Simulation summary

| Crystal | Space group | Case | Theory | Remark | Energy cost of the true interstitial over the most stable form, where it replaces a host atom on its site [eV] |
|---|---|---|---|---|---|
| titanium monosilicide | Pnma | niobium interstitial migration, a > c > b | RPBE on r²SCAN geometries | not checked against measurements | 0.77 |